Calculations on La₃AlGa₂O₉ [P3̄m1, trigonal] with PBE (remark: doubtful) yield a direction-averaged hole mass m_h (harmonic mean) of 0.938 mₑ.